## gas-phase reaction GaBr3(PMe3) → GaBr3 + PMe3
PBE0-D3(BJ) results
Ga-P distance to the leaving ligand in the reactant: 2.375 Å
total Wiberg-Mayer bond order to the leaving ligand: 0.67
relaxed force constant of the bond that breaks: 123 N/m
Bader charge on the leaving ligand in the reactant: 0.33 e
electronic dissociation energy to unrelaxed fragments: 221 kJ/mol

## HfO₂:Nd (Pca2₁, 6.25% cation-site substitution, 1.56% of O sites vacant for charge balance), unstressed, one Hf₃₀Nd₂O₆₃ special quasi-random structure, single-domain, long axis labelled 1, positive 3 along the polarization relative to the fluorite parent phase
DFT-LDA results
remark: not checked against measurements
piezoelectric constant e33: -1.57 C/m²
piezoelectric constant e31: -1.19 C/m²
piezoelectric constant e32: -1.41 C/m²
piezoelectric constant e15: -0.15 C/m²
piezoelectric constant e24: 0.68 C/m²

## gas-phase dissociation NiCp(OH) → Ni(OH) + Cp
PBE0-D3(BJ)//ωB97X-D3(BJ) results
remark: not checked against measurements
bond dissociation energy at 0 K: 3.48 eV

## near-interface Ge dangling bond with three Ge back-bonds at GeO₂/Ge(001), 1.5 Å into the Ge from interface 2, total charge +1, reaction: Ge-H + H in a bond of the channel → bare Ge + H2
r2SCAN + harmonic transition-state theory results
remark: one path at one site in one model; the reactants have a lower arrangement; only H's modes are counted; no tunnelling; not checked against measurements
kinetic isotope effect on the forward rate, hydrogen over deuterium (at 125 °C): 2.0
kinetic isotope effect on the forward rate, hydrogen over deuterium (at 400 °C): 1.7

## Hf₀.₅Zr₀.₅O₂:Sr (Pca2₁, 3.12% cation-site substitution, 1.56% of O sites vacant for charge balance), (001) layer biaxially strained by -3%, one Zr₁₆Hf₁₅SrO₆₃ quasirandom cell, no configurational averaging
DFT (PBEsol) results
remark: not checked against measurements
mean static permittivity (at fixed strain): 22.4
static permittivity normal to the film (at fixed strain): 25.1
mean optical permittivity: 5.30
static permittivity along the long axis a (at fixed strain): 19.4
static permittivity along b (at fixed strain): 22.8
static permittivity along the polar axis c (at fixed strain): 25.1

## aqueous reaction H2O + H12N4O2Si4 (SMILES O[Si]1(O)N[SiH2]N[SiH2]N[SiH2]N1) → Si(OH)3(NHSiH2NHSiH2NHSiH2NH2), non-ionized species at 1 mol·L⁻¹ in pure water, solvent not modeled explicitly
ωB97M-V/C-PCM//B3LYP-D4 results
remark: checked against only a few measurements
Gibbs energy of reaction at 25 °C: -15.2 kJ/mol

## elementary step Al(N(CH₃)₂)2F* → Al(N(CH₃)₂)2* + F* over the Al–Rh-terminated (110) surface of RhAl
rev-vdW-DF2 results
remark: this method missed its lab check
activation barrier from the adsorbed reactant: 0.96 eV
energy of the transition state relative to the gas-phase reactant: -1.79 eV

## low-density amorphous structure of InGaZnO₄ at 5.24 grams per cubic centimetre, O atom (bonded to 1 In and 3 Zn; 2.84 Å from the defect) at an O vacancy (charge 0; the missing O was bonded to 1 Ga and 2 Zn; nearest metals Ga at 1.4 Å, Zn at 1.6 Å, Zn at 2.4 Å, Zn at 3.2 Å and In at 3.5 Å)
r2SCAN meta-GGA results
remark: not checked against measurements; a learned potential made the glass; with the core hole its sign may differ
initial-state O 1s binding-energy shift (relative to its element's mean in the defect-free film): 0.05 eV
initial-state O 1s binding-energy shift (relative to the same atom without the defect): -0.12 eV

## amorphous In-Ga-O with In:Ga = 1:5, In atom (bonded to 5 O and 1 H; to 6 O without the defect; 2.08 Å from the defect) at an O vacancy holding one H (charge -1; as H on metal; the missing O was bonded to 1 In and 3 Ga; nearest metals Ga at 1.5 Å, Ga at 2.1 Å, Ga at 2.1 Å, In at 2.3 Å and In at 3.5 Å)
LAK on r2SCAN geometries results
remark: such values missed their lab check, which had only other elements; a learned potential made the glass; metals trap two of the electrons, and in HSE06 such forms are almost never as stable as charge +1
quadrupole coupling C_Q of ¹¹⁵In: 197 MHz

## gaseous GaMe(OiPr)⁻, singlet, anion of: isopropoxo(methyl)gallium
ωB97X-D3(BJ) results
Hirshfeld charge on the Ga atom: -0.11 e
Hirshfeld charge on the methyl ligand: -0.38 e
Hirshfeld charge on the isopropoxo ligand: -0.51 e

## NiSi(111) slab with one O atom substituted at the Ni site 0.5 Å below its Ni/Si-terminated surface, c > a > b cell setting, O does not stay on the site when relaxed
r2SCAN+rVV10 on rescaled rev-vdW-DF2 geometries results
remark: the same calculation in rev-vdW-DF2 missed its lab check on pure metals
substitution energy (O taken from gaseous H2O minus H2, Ni returned to ferromagnetic solid Ni): 0.07 eV

## amorphous In-Zn-O with In:Zn = 1:3, O atom (of a hydroxyl; neighbours Zn at 2.16 Å (which has 4 O), In at 2.25 Å (5 O), Zn at 2.26 Å (5 O); H at 0.974 Å; 0.97 Å from the defect) at interstitial H (charge +1; as a hydroxyl; nearest metals Zn at 2.2 Å, Zn at 2.3 Å, In at 2.7 Å, In at 2.8 Å and Zn at 2.9 Å), broadened by 1 eV, energy scale aligned to the experimental peak of ZnO
r2SCAN with half a core hole results
remark: not checked against measurements; a learned potential made the glass
peak cross-section of the O K-edge absorption (1st of 2 peaks): 1.10 Mb
peak cross-section of the O K-edge absorption (2nd of 2 peaks): 1.18 Mb

## HCl adsorbed on bare InP(110), coverage 0.68 per nm², reacted: split into Cl (on In) and H (on P), 1 Cl-H bond opened
ωB97M-V//r2SCAN+rVV10 results
remark: the same calculation in r2SCAN+rVV10 missed its lab check; other products may be lower
reactive adsorption energy from the gas (negative if exothermic): -1.39 eV

## CoSi in P2₁3, unsupported (100) film with a thickness of 0.66 nm, made, 12 atomic layers thick, Co/Si termination on both sides, each cut 0.87 Å above the adjacent Co/Si layer, ordered N adsorption on the top side at a coverage of 5.2 atoms/nm²
PBEsol on rescaled r2SCAN geometries results
remark: functionals differ widely on its moments
largest atomic magnetic moment: 0.33 μB
lowest atomic magnetic moment (negative if opposed to the largest): -0.01 μB
net sum of the atomic magnetic moments (per 13-atom cell): 0.82 μB

## amorphous HfO₂ film surface with an areal OH density of 6.7/nm², reaction O-H* + HfCp(NMe2)3 → O-Hf(C5H5)(NMe2)2* + HNMe2 (HfCp(NMe2)3 = (cyclopentadienyl)tris(dimethylamido)hafnium) at a full inhibitor layer of hexanethiol (bound by HexSH + OH* → C6H13S* + H2O; 4.2 per nm²), in-plane cell area 1.19 nm², pressure of the gas 10 Pa
transition-state theory on rev-vdW-DF2//r2SCAN+rVV10 results
remark: not checked against measurements; from a constrained structure, not a true saddle; one patch of a glass that a learned potential made; with estimated vibrations
log10 of the rate constant of the reaction from the adsorbed state in s⁻¹ (250 °C): -45.4

## α-cristobalite SiO2(101) with 4.9 single silanols per nm², band of the O-H stretch of OH bonded to Si (one mode per cell) at the reacting site after the step O-HfCl3* + N2H4 → O-HfCl2(NHNH2)* + HCl (earlier: HfCl4 binds at O-H and loses Cl as HCl), 1.6 nm² cell
rev-vdW-DF2 results
remark: not checked against measurements; the product may have lower forms
infrared intensity (per cell, field normal to the surface): 5.8 km/mol

## bulk MgCl2 in R-3m, etch reaction MgCl2(s) + 2 iPrOH(g) → Mg(OiPr)2(g) + 2 HCl(g)
RPBE//r2SCAN+rVV10 results
remark: only r2SCAN+rVV10 has a lab check's verdict
overall reaction energy per atom removed: 3.31 eV

## Si-substituted rutile TiO₂ (1 Si_Ti per 8-f.u. cell), commensurately strained (101) thin film on MoO₂, film space group P1, ideal rutile frame, monodomain, mechanically clamped (constant strain), 0 K
DFT (PBEsol) results
remark: the same calculation in r2SCAN+rVV10 missed its lab check; the cell is polar, so this may be a frozen ferroelectric's response; undoped rutile TiO2 comes out much too soft
lowest principal static permittivity: 54.7
middle principal static permittivity: 81.8
highest principal static permittivity: 110

## [VF₅(H₂O)]²⁻(aq), six-coordinate octahedral, total spin 1
B3LYP-D4/C-PCM with no outer waters results
shortest bond length from V to F: 1.930 Å
longest bond length from V to F: 1.971 Å
bond length from V to water: 2.207 Å

## GaAs, P dopant on a Ga site, charge +1, spin 1/2, about C3v symmetry, nucleus: As with 1 P at 2.42 Å and 3 Ga at 2.50 Å, 3.96 Å from the atom with the most spin
PBEsol on HSE06 geometries results
remark: rough, as it's sensitive to the k-mesh; the isotropic part lacks core polarization; in a test radical the isotropic part was over 25% off the all-electron value
isotropic ⁷⁵As hyperfine coupling a: 34.0 MHz
axial ⁷⁵As hyperfine coupling b (A∥ = a + 2b): 22.9 MHz

## isolated neutral B–Mg atom pair, lowest-energy state found, with respect to the isolated atoms
scalar-relativistic LDA results
remark: not checked against measurements
interaction energy (0.7 Å apart): 68.37 eV
interaction energy (0.8 Å apart): 44.53 eV
interaction energy (0.9 Å apart): 30.64 eV
interaction energy (1 Å apart): 21.89 eV
interaction energy (1.1 Å apart): 15.82 eV
interaction energy (1.2 Å apart): 11.26 eV

## TiAlN2 in I41/amd, Mn migration by the interstitial mechanism, an ordered alloy
RPBE on r2SCAN geometries results
remark: not checked against measurements
migration barrier (in all three dimensions): 0.83 eV
solution energy at the highest saddle (against bulk Mn): 7.81 eV

## protolytic elimination of HF from IrF₆ + HI to form IrF₅I in the gas phase
r2SCAN-D4//ωB97X-D3(BJ) results
remark: the same calculation in ωB97M-V missed its lab check on activation energies; strong spin-orbit coupling is left out
transition-state enthalpy at 298 K (relative to the separated reactants, quartet path, step 2 of 2): 55.3 kJ/mol

## bare (100) face of TiN, surface N atom (bonded to 5 Ti, and to Mo of the adsorbate; 0.1 Å below the adsorbate-free surface's top heavy atom) beside intact adsorbed MoO2Cl2, surface coverage 0.86 nm⁻²
r2SCAN on r2SCAN+rVV10 geometries results
Bader charge of N (ground state): -1.72 e
Bader charge of N (with the core hole, counting its charge): -1.47 e

## dissociative (e,2e) reaction of gas-phase HfCl yielding Hf⁺ and atomic Cl
B2GP-PLYP-D3(BJ)//ωB97X-D3(BJ) results
remark: not checked against measurements; includes a large, rough spin-orbit shift; spin-contaminated; an atom's spin-orbit lowering may be too small
thermochemical threshold energy at 0 K: 11.58 eV

## the aqueous equilibrium [Ce(H2O)9]⁴⁺ + C3H2O4²⁻ ⇌ [Ce(C3H3O4)(OH)(H2O)6]²⁺ + 2 H2O, ligand, in any protonation state: malonate
r2SCAN-D4/SMD//B3LYP-D4 with 12 explicit outer waters results
remark: the same calculation in ωB97M-V/SMD missed its lab check; the method's mean absolute error on like measurements is 1.9 log units
log10 of the binding constant at 25 °C: 10.4

## interstitial F at the Σ11 (113)[1-10] symmetric tilt grain boundary in fluorite CoSi2, 2.13 at/nm² of solute
r2SCAN + Landauer transport results
remark: this method missed its lab check on pure metals' clean boundaries; may not be converged
specific resistance added to the clean boundary's: -0.28 fΩ m²
specific resistance: 1.71 fΩ m²
mean electron reflection probability: 57.8 %
Landauer conductance per area: 0.3386 ×10¹⁵ S/m²

## 3C-SiC (space group F-43m) doped with 1.5×10²¹ cm⁻³ Al occupying 3.12% of the C sites, periodic neutral impurities, r2SCAN lattice of the undoped host, spin-orbit coupling neglected
HSE06 on r2SCAN geometries results
remark: not checked against measurements; the valence band edge is ill-defined
calculated mean energy of the lowest majority-spin impurity band in the gap (above the valence band edge): 0.60 eV
calculated bottom of the lowest majority-spin impurity band in the gap (above the valence band edge): 0.55 eV
calculated top of the lowest majority-spin impurity band in the gap (above the valence band edge): 1.22 eV
filling of the lowest majority-spin impurity band in the gap: 100 %
share on Al of the lowest majority-spin impurity band in the gap: 21 %
share on Al's neighbors of the lowest majority-spin impurity band in the gap: 33 %

## regular O atom near the interface of HfO2/SiO2 on Si(001), 1.3 Å into the amorphous SiO2 from interface 4, the lower (001) face of Si against SiO2, total charge +1, reaction: H in a bond of the channel → H on the interface's O
HSE06 hybrid DFT results
remark: one path at one site in one model; not checked against measurements
forward barrier: 1.95 eV
reverse barrier: 1.70 eV
reaction energy (final less initial state): 0.25 eV

## non-crystalline Si₃N₄ with 4.3 surface NH₂ and 4.3 surface NH per square nanometer, reaction Mo(CO)6 → Mo(CO)5* + CO at a full inhibitor layer of 1,2,4-triazole (bound by triazole + NH2* → C2H2N3* + NH3; 3.4 per nm²), in-plane cell area 1.16 nm², pressure of the gas 10 Pa
transition-state theory on r2SCAN+rVV10 results
remark: not checked against measurements; its edge-sharing tetrahedra may be unusually reactive; one patch of a glass that a learned potential made; the slab has a lower form; with estimated vibrations
log10 of the prefactor of the reaction from the adsorbed state in s⁻¹ (250 °C): 12.2
log10 of the rate constant of the reaction from the adsorbed state in s⁻¹ (250 °C): -4.3

## a shorted capacitor of wurtzite Al0.67Sc0.33N (0001) between Mo(110) electrodes, 10 cation planes thick, ordered alloy with zigzag chains of the rarer cation, bcc Mo strained to fit the film, abrupt single-domain model, planes counted from the interface that the polarization points away from
r2SCAN+rVV10 results
remark: not checked against measurements
density of states at the Fermi level in cation plane 7: 0.00026 per eV per cation
density of states at the Fermi level in cation plane 8: 0.0013 per eV per cation
density of states at the Fermi level in cation plane 9: 0.012 per eV per cation
density of states at the Fermi level in cation plane 10: 0.055 per eV per cation

## polar orthorhombic (Pca21) Hf₀.₅Zr₀.₅O₂ with C on 3.12% of the cation sites, unstressed, one Zr₁₆Hf₁₅CO₆₄ special quasi-random structure, single-domain, long axis labelled 1, positive 3 along the polarization relative to the fluorite parent phase
r2SCAN meta-GGA results
remark: not checked against measurements
elastic constant C11: 349 GPa
elastic constant C22: 378 GPa
elastic constant C33: 382 GPa
elastic constant C23: 126 GPa
elastic constant C13: 105 GPa
elastic constant C12: 131 GPa